InGa<sub>2</sub>AsSb<sub>2</sub> (space group I-4m2, no. 119) was studied in PET-MAD-S 1.6 (machine-learned potential), where its arithmetic mean of the Voigt and Reuss shear moduli equals 27.71 GPa, its Young's modulus (Voigt–Reuss–Hill average) equals 70.14 GPa, its elastic constant C<sub>11</sub> equals 91.53 GPa, its elastic constant C<sub>12</sub> equals 20.44 GPa, its elastic constant C<sub>13</sub> equals 37.23 GPa and its elastic constant C<sub>33</sub> equals 76.26 GPa.
Within PBEsol, Mg2SiO4 (space group Fd-3m) (+3% biaxial strain in the (110) plane) is found to have a strain-induced change in total energy of 19.38 meV/atom and an average of the two in-plane principal stresses (tension taken as positive) of 10.54 GPa.
Within r2SCAN, NaCdIrH<sub>6</sub> (space group F-43m, no. 216) is found to have a theoretical density of 6.606 g/cm³, a mean distance to the closest neighbouring atom of 1.837 Å, an a of 6.949 Å and an avg. NN distance at the Cd site (12 neighbors) of 2.458 Å.
Within r2SCAN+D4, ordered Al<sub>0.5</sub>In<sub>0.5</sub>O (space group I4mm, no. 107) (-1% uniaxial deformation along [110]) is found to have an ε<sub>s</sub> of 9.1.
C54 TiSi2 (space group Fddd) (-1.2% uniaxial strain along [001]) was studied in r2SCAN (remark: doubtful), where its strain-induced change in total energy equals 2.575 meV/atom.
YInCO (space group R-3m, no. 166) was studied in SOGGA, where its E<sub>f</sub> equals -1.15 eV per atom.
Ag2Ni3In (space group R-3m) was studied in r2SCAN (remark: doubtful), where its electrical resistivity at 300 K equals 23.2 micro-ohm cm.
Within PBEsol, LaY<sub>2</sub>Ga (space group P4/mmm, no. 123) is found to have an E<sub>f</sub> of -0.32 eV per atom.
WCuIrRh (space group I-4m2) was studied in PBEsol, where its volume per atom equals 13.6 A^3/atom.
VNi<sub>2</sub>Si<sub>2</sub> (space group I4/mmm, no. 139) was studied in r2SCAN+SOC, where its calculated band-gap energy equals 0.00 eV.
Within PET-OMat-S+D3(BJ) (machine-learned potential), Li<sub>2</sub>Ba<sub>2</sub>PAs (space group P-6m2, no. 187) is found to have a K<sub>0</sub> of 41 GPa.
MgZnSi (space group F-43m, no. 216) was studied in PET-OMAD-S (machine-learned potential), where its E<sub>f</sub> equals -0.01 eV per atom.
BaIn<sub>2</sub> (space group Fd-3m, no. 227) was studied in SevenNet-0 (machine-learned potential), where its lowest optical phonon frequency at Γ (imaginary shown as negative) equals 38.90 cm⁻¹.
ordered Be<sub>2</sub>Zr<sub>0.5</sub>Ti<sub>0.5</sub> (space group Immm, no. 71) (+0.5% (001) biaxial strain) was studied in PBEsol, where its volume per atom equals 12.3 A^3/atom.
Within r2SCAN, ZrIr<sub>2</sub> (space group Cmmm, no. 65) (remark: without LO-TO splitting) is found to have a highest-frequency Γ mode without LO–TO splitting of 248 cm⁻¹.
Ti<sub>3</sub>Ag<sub>5</sub> (space group Amm2, no. 38) was studied in r2SCAN, where its density of states N(E) averaged over approximately E<sub>F</sub> ± 0.4 eV equals 0.702 states/eV per atom, its spin polarisation in the vicinity of the Fermi level equals 10.24 %, its maximum phonon frequency at Γ (simulation cell) equals 214.6 cm⁻¹, its max. atomic spin moment m<sub>s</sub> equals 1.247 μ_B and its mixing energy relative to Ti and Ag in the P63/mmc structure equals 95.60 meV/atom.
Within PBEsol, HfTiSi2O8 (space group C222) is found to have a lowest optical phonon frequency at Γ (imaginary shown as negative) of 121.1 cm⁻¹.
epsilon-Hf<sub>3</sub>N<sub>2</sub> was studied in MACE-MPA-0 (machine-learned potential), where its volume per atom equals 13.9 A^3/atom.
ordered V<sub>3</sub>Mo<sub>0.5</sub>W<sub>1.5</sub> (space group Amm2, no. 38) was studied in r2SCAN+D3(BJ), where its volume per atom equals 14.0 A^3/atom.
Within optB88-vdW, Cd<sub>2</sub>Zn<sub>3</sub>S<sub>3</sub>Se<sub>2</sub> (space group Imm2, no. 44) is found to have a harmonic average of the effective mass of holes over crystal directions of 0.279 m0.
Within vdW-DF2, HfIn<sub>5</sub>Pt<sub>4</sub> (space group C2/m, no. 12) (remark: doubtful: it includes the strain energy of another functional's geometry) is found to have an energy relative to the composition-weighted average of Hf<sub>3</sub>Pt<sub>2</sub> and In<sub>3</sub>Pt<sub>2</sub> in their P-3m1 forms of -43.11 meV/atom.
Within r2SCAN, HfZn<sub>2</sub>Si (space group P4/mmm, no. 123) is found to have a phonon-limited basal-plane resistivity at 300 K of 10.53 micro-ohm cm, a 300 K lattice-scattering resistivity along c of 15.42 micro-ohm cm, an electron-phonon coupling constant λ of 0.396 and an electron mean free path (EMFP) at 300 K of 11.21 nm.
GeScSbSe (space group P3m1, no. 156) was studied in RPA@r2SCAN, where its E<sub>f</sub> equals -0.61 eV per atom.
Sn3HfO8 (space group Immm) was studied in PET-OMat-S (machine-learned potential), where its volume per atom equals 12.7 A^3/atom.